MoW₂S₆ in Cm, No. 8, free-standing 2D crystal, 1 layer thick
functional: HSE06@PBE
computed minimum vertical band gap: 2.215 eV

Zn₂Pt₃ in R-3m, No. 166, (10-11) surface, 9.7-Å-thick slab
functional: HSE06
N(E) within ~0.2 eV of EF: 0.394 states/eV per atom

GaIn₆AsP₂Sb₄ in Cm, No. 8
functional: PBEsol
computed band gap: 0.00 eV

InNi₂La in R-3m, No. 166, (11-20) surface, 11.1-Å-thick slab
functional: SCAN+rVV10
electron work function: 3.68 eV

ordered Hg₀.₄Zn₀.₆Se₀.₈Te₀.₂ in R3m, No. 160, (010) surface, 8.4-Å-thick slab
functional: HSE03
CBM depth below vacuum: 4.20 eV

SnNiSb in Pmn2₁, No. 31
functional: MACE-MPA-0 (machine-learned potential)
remark: doubtful: it relaxed to a cell whose proportions differ from the given one's by over 8%
bulk elastic modulus: 82 GPa

ordered Sn₀.₄₃₇₅Ge₀.₅₆₂₅ in P1, No. 1, Sn_{Ge}× defect (site 8 of 9), 32-atom supercell
functional: r2SCAN
mean outward relaxation of the nearest neighbours around the defect: 0.114 Å
maximum host-atom displacement: 0.133 Å

Zn₃Ni₄Fe in P4/mmm, No. 123
functional: SevenNet-0 (machine-learned potential)
formation energy from the elements: -0.20 eV per atom

V2NiAu in P4/mmm, neutral Ni vacancy, 32-atom cell, from the pure elements
functional: LDA
remark: doubtful: it includes the strain energy of another functional's geometry
defect formation enthalpy ΔHf: 2.25 eV

In₆Mg₆Sr in C2/m, No. 12, Inᵢ× defect, 26-atom supercell
functional: HSE03
N(E) within ~0.4 eV of EF: 0.324 states/eV per atom

NiZr₃Hf₃Sb₂ in P31m, No. 157, V_{Sb}× defect, supercell size: 27 atoms, reference: pure elements
functional: r²SCAN+SOC
remark: doubtful: it includes the strain energy of another functional's geometry
defect formation enthalpy ΔHf: 4.59 eV

V2CuGa in P21/m, (010) surface, 4.7 Å film
functional: r2SCAN
N(E) within ~0.2 eV of EF: 0.675 states/eV per atom

AgAuAl2O4 in P-6m2, (11-20) surface, 4.3 Å film
functional: PBEsol
ionisation energy: 4.54 eV

AlAu in Pnma, No. 62, (100) surface, 15.5-Å-thick slab
functional: PBEsol
N(E) within ~0.2 eV of EF: 0.280 states/eV per atom

Zn₃AuBa₂ in Fmmm, No. 69
functional: HSEsol
remark: doubtful: it relaxed to a cell whose proportions differ from the given one's by over 8%
N(E) within ~0.4 eV of EF: 0.573 states/eV per atom

Ba2UNiO6 in Fm-3m
functional: MS0
largest local magnetic moment (spin contribution): 1.641 Bohr magnetons